DFT results

* monoclinic Mg6Te5S [Pm]: PBEsol+D3 (remark: doubtful: it includes the strain energy of another functional's geometry) ΔH_mix relative to MgS (R3m) and MgTe (R3m) 21.01 meV per atom
* monoclinic ordered MgTe0.5S0.5 [Pm]: PBEsol+D3 (remark: doubtful: it includes the strain energy of another functional's geometry) ΔH_mix relative to MgS (R3m) and MgTe (R3m) 25.15 meV per atom